According to r2SCAN linear response, KMnP (space group P4/nmm) has a paramagnetic Curie temperature θ_p from linear-response theory of -2435 K.
According to r2SCAN+rVV10, NiRuTaTe2 (space group Pnma) has a volume of 20.2 A^3/atom.
According to an independent-particle absorption spectrum (r2SCAN+rVV10, shifted to HSE06's gap), B2CdO6Pt (space group R-3) (gap: HSE06, wavelength: 589, thickness: 500) has a calculated offset of the absorption edge above E_g of 0.07 eV, a variation of the optical absorption onset with polarisation of 0.05 eV, an absorption coefficient at 589 nm of 0.00 per μm, a theoretical maximum solar cell efficiency for a film 500 nm thick of 0.0 % and an Abbe number of 22.1.
At the r2SCAN+rVV10 level, AsLaTe (space group Pnma) shows a net magnetic moment μ of 0.00 μ_B/atom.
At the r²SCAN level, Ti2CdC (space group P63/mmc) shows a density ρ of 6.13 g cm⁻³, an E_hull (compound itself excluded from the hull) of 14 meV per atom, a cohesive energy per atom of 5.14 eV/atom and a total DOS at the Fermi energy of 0.46 per eV per atom.
At the r2SCAN+rVV10 level, BeF6Pd (space group P1) shows a net magnetic moment μ of 0.00 μ_B/atom.
At the PBE level, BCu2S4Y (space group I-42m) shows a net magnetic moment μ of 0.00 μ_B/atom.
According to r²SCAN, Cs2H4Mg (space group I4/mmm) has a density ρ of 2.62 g cm⁻³, an E_hull (compound itself excluded from the hull) of 146 meV per atom and a cohesive energy per atom of 1.96 eV/atom.
According to r²SCAN, NaBi2FeS5 (space group P2/m) has a maximum on-site magnetic moment of 3.33 μ_B, a net magnetization of 0.00 T, a magnitude of the spin polarization at the Fermi level of 0.0 % and an E(lowest non-FM order) − E(FM) of -486 meV per magnetic atom.
At the PBE level, monoclinic CrF3K shows an E_form of -2.48 eV/atom.
At the r2SCAN+rVV10 level, Ca3Gd2Pb3 (space group P63/mcm) shows an E_form of -0.70 eV/atom.
According to an optimally tuned hybrid with spin-orbit coupling, F5TeTl (space group P1) has a calculated energy band gap of 8.18 eV.